Task: estimate the LDA on r2SCAN+rVV10 geometries result for an unsupported 10-cation-layer Hf₀.₅Zr₀.₅O₂ (100) slab cleaved from the tetragonal P42/nmc phase (Miller indices referred to a 3.6 × 3.6 × 5.2 Å cell, alternating Hf and Zr planes, clean surface) (remark: not checked against measurements; it may have no barrier to the lower form; only metastable).
Answer: surface energy (mean of both faces) 1.8 J/m², ΔE_tot w.r.t. the bulk P21/c phase 507.9 meV per cation and absolute electrostatic potential energy difference between the vacuum regions on either side of the slab 0.00 eV

Q: What does PBEsol on r2SCAN+rVV10 geometries give for a free-standing (011) film of 5 cation layers cut from antipolar orthorhombic (Pbca) HfO2 (indexed on a 10.0 × 5.2 × 5.0 Å cell, bare) (remark: not checked against measurements; it may have no barrier to the lower form; only metastable)?
A: The surface energy (mean of both faces) is 1.8 J/m², the ΔE_tot w.r.t. the bulk P21/c phase is 854.5 meV per cation and the absolute electrostatic potential energy difference between the vacuum regions on either side of the slab is 0.00 eV.

Task: estimate the LDA on r2SCAN+rVV10 geometries result for a freestanding ZrO₂ membrane with (010) faces and 6 cation layers, derived from the polar oIII polymorph (Pca2_1) (polarization along c, HF adsorbed on both sides, 2 per side per 27 Å² surface cell) (remark: not checked against measurements).
Answer: surface energy (mean of both faces, relative to the crystal and free HF at 0 K) -1.0 J/m², excess energy over the bulk monoclinic (P21/c) polymorph and free HF molecules at 0 K -239.2 meV per cation, parent bulk phase energy with the monoclinic (P21/c) bulk set to zero 40.1 meV per cation and integral adsorption energy per HF, starting from the uncovered film (negative for exothermic uptake) -2.452 eV